Simulation summary

Q: What does r²SCAN+rVV10 give for the reaction SiCl2(g) + H* → SiHCl2* (insertion in a surface bond) at a surface Si atom on H-covered 3C-SiC(001)-2×1 (1.52 nm² cell)?
A: The length of the new Si-Si bond in the product is 2.38 Å and the length of the new Si-H bond in the product is 1.47 Å.